Calculated properties

Cl (Cmce), at 3 GPa | vdW-DF-cx (remark: doubtful) | hole mass (harmonic mean over directions) 2.732 m_e
CsCu2P (I41/amd), at 1 GPa | HSE06 (remark: doubtful) | hole mass (harmonic mean over directions) 0.855 m_e
CdI3 (C2), +0.8% biaxial strain in the (100) plane | r2SCAN | hole mass (harmonic mean over directions) 1.537 m_e | median energy of the optical transitions 5.336 eV | energy relative to the unstrained cell 0.040 meV/atom | mean in-plane stress, positive in tension 0.103 GPa
monoclinic Al3 As6 B1 Ga2 (Cm), under biaxial strain of +2.4% in the (010) plane | LAK | hole mass (harmonic mean over directions) 0.214 m_e